Calculated properties

tetragonal CaHgCd₂Se₄ (I4̄2m) by r2SCAN+rVV10 => max. principal κ_L (300 K, BTE, r2SCAN) 0.66 W m-1 K-1
monoclinic KLiZnO₂ (C2/m) by r²SCAN => max. principal κ_L (300 K, BTE, r2SCAN) 6.23 W m-1 K-1